Simulation summary

| Crystal | Symmetry | Method | Remark | Result |
|---|---|---|---|---|
| orthorhombic InK$_{2}$I$_{3}$ | Immm | r2SCAN+rVV10 shifted to the HSE06 gap | - | static refractive index n(0) 2.00; clamped-ion dielectric permittivity ε(∞) 4.02; index of refraction n for 589 nm light 2.13; optical birefringence (λ → ∞) 0.092; Δn at 589 nm 0.173; V$_{d}$ 9.6 |
| orthorhombic InCo$_{2}$La$_{2}$ | Immm | r2SCAN | - | Co quadrupolar coupling magnitude 23.0 MHz; Co NQR frequency ν$_{NQR}$ (highest line) 4.90 MHz; electric field gradient (EFG) V$_{zz}$ at indium nuclei 4.16 ×10²¹ V/m²; electric field gradient asymmetry η at the indium nucleus 0.61; In quadrupolar coupling magnitude 77.7 MHz; In NQR frequency ν$_{NQR}$ (highest line) 12.6 MHz |
| tetragonal Bi$_{3}$Pd$_{4}$SrBa$_{2}$ | P$\bar{4}$m2 | r2SCAN+rVV10 | - | average interband dielectric loss factor ε″ over the 800–2500 nm band 22 |
| C12H14Cl2 | P21/c | r2SCAN+rVV10 | - | average QTAIM charge of C 0.02 e; average QTAIM charge of H 0.02 e; average QTAIM charge of Cl -0.26 e |
| tetragonal ZrLi$_{2}$GeO | P4/mmm | HSE06 | - | calculated energy band gap 0.00 eV |
| monoclinic Cr$_{5}$KTe$_{8}$ | C2/m | r2SCAN+rVV10 | metallic, and in good metals electrons carry most of the heat | ratio of bulk modulus to shear modulus 1.88; longitudinal sound velocity 3.38 km s⁻¹; shear-wave speed c$_{s}$ 1.89 km s⁻¹; average elastic wave velocity v$_{m}$ 2.10 km s⁻¹; Debye temperature T$_{D}$ 209 K; minimum lattice contribution to the thermal conductivity 0.44 W m⁻¹ K⁻¹ |
| triclinic C$_{4}$H$_{20}$B$_{20}$Te$_{4}$ | P$\bar{1}$ | r2SCAN+rVV10 | - | shortest H–B distance 1.18 Å; nearest-neighbour C–C distance 1.69 Å; shortest C–Te distance 2.17 Å |
| cubic Rh$_{2}$MnO$_{4}$ | Fd$\bar{3}$m | GW (G0W0@r2SCAN) | - | calculated E$_{g}$^dir 2.24 eV; calculated E$_{gap}$ with SO coupling 2.22 eV; spectral weight of the quasiparticle peak at the VBM 0.71; quasiparticle renormalization factor Z at the CBM 0.75 |